Computed values

A (100)-oriented surface of cesium ruthenium oxide (Cs₄RuO₄) (space group I4/m) (8.5-Å-thick slab) was studied in hybrid DFT (HSE06) (remark: not the ground state), where its magnetic moment equals 0.22 μB/atom.

Within DFT (PBEsol), a (112̄0)-oriented surface of Fe₂CoNi₃ intermetallic (space group P3̄m1) (7.4-Å-thick slab) is found to have a magnetic moment of 1.51 μB/atom.